DFT results

When a neutral Ga vacancy in Ga2S2Se (space group I41md) (40-atom cell) is calculated with LDA, the total spin magnetic moment of the cell is 1 Bohr magnetons and the highest spin moment of any atom is 0.248 Bohr magnetons.

We ran PBEsol on a neutral Te antisite on the Os site in RuOsTe₄ (space group P2/m) (24-atom cell) (remark: doubtful) and found that its total spin magnetic moment of the cell is 0.282 Bohr magnetons and its highest spin moment of any atom is 0.041 Bohr magnetons.

When an As atom occupying a Se lattice site in KCuSe (space group P6₃/mmc) (1 in 8) is calculated with B3PW91 (remark: doubtful: a missing or small moment may come from starting with too little spin, or none), the total spin magnetic moment of the cell is 0.000 Bohr magnetons and the highest spin moment of any atom is 0.000 Bohr magnetons.

We ran PBEsol+SOC on a neutral N interstitial in Ga2AlBN4 (space group P-42m) (32-atom cell) and found that its total spin magnetic moment of the cell is 1 Bohr magnetons, its highest spin moment of any atom is 0.452 Bohr magnetons and its max. abs. orbital moment on a single atom is 0.000 Bohr magnetons.

We ran PBEsol on a neutral Zn antisite on the Ga site (next to 2 N) in Zn₃Ga₂Si₃N₈ (space group Cmm2) (32-atom cell) (remark: doubtful) and found that its total spin magnetic moment of the cell is 0.333 Bohr magnetons and its highest spin moment of any atom is 0.121 Bohr magnetons.

When a Mg atom occupying a La lattice site in Ba₂LaRuO₆ (space group P1̄) (1 in 4) is calculated with N12 (remark: not the ground state), the total spin magnetic moment of the cell is 11 Bohr magnetons.

When a neutral missing Na atom in Na₆OTe₂ (space group P3̄m1) (27-atom cell) is calculated with PBEsol (remark: doubtful: the moment doesn't fit the electron count, so bands are partly filled on this k-mesh), the total spin magnetic moment of the cell is 0.835 Bohr magnetons and the highest spin moment of any atom is 0.165 Bohr magnetons.

We ran r2SCAN on Cd substituting for In in TlCu2InCl6 (space group R-3) (1 in 4) and found that its total spin magnetic moment of the cell is 1 Bohr magnetons and its highest spin moment of any atom is 0.123 Bohr magnetons.

We ran LDA+U on a neutral Al antisite on the vanadium site in AlVO₄ (space group Pnc2) (24-atom cell) and found that its total spin magnetic moment of the cell is 2 Bohr magnetons and its highest spin moment of any atom is 0.463 Bohr magnetons.

When a Pb atom occupying a Li lattice site (6-fold site) in Li₄NCl (space group C2/m) (under -1.5% of biaxial strain in the (10-10) plane (on the ordered crystal's own axes), 1 in 16) is calculated with PBEsol+D3(BJ), the total spin magnetic moment of the cell is 1 Bohr magnetons and the highest spin moment of any atom is 0.115 Bohr magnetons.

When a neutral missing Ge atom in Cs₂GeAs₂ (space group Ibam) (30-atom cell) is calculated with PBEsol (remark: doubtful: the moment doesn't fit the electron count, so bands are partly filled on this k-mesh), the total spin magnetic moment of the cell is 3.828 Bohr magnetons and the highest spin moment of any atom is 0.397 Bohr magnetons.

We ran r2SCAN on a Sr atom occupying a Mg lattice site in Ba₂MgIrO₆ (space group Fm3̄m) (1 in 4) (remark: not the ground state; doubtful: the cells may be in different spin or electronic states, so their differences needn't come from the stated change) and found that its total spin magnetic moment of the cell is 8.68 Bohr magnetons.